crystal  case  method  remark  distance from the Al solute to the nearest Rh atom [angstrom]  Al solute charge from Bader analysis [e]  V$_{Voronoi}$ of the Al solute [Å3]
Al at the coherent interface of Rh(111) with Ru(0001)  most stable site, one solute atom per 0.75 nm², matched at 1:1 surface cells, rotated by 0°, Ru strained by -0.6% and -0.6%  r2SCAN  an idealized interface, with no sites tried inside the Ru  2.67  2.09  13.7